Calculated properties

[PBEsol] Sn2Te3 [R-3m], sheet, 1 layer (remark: doubtful): workfunction = 4.9 eV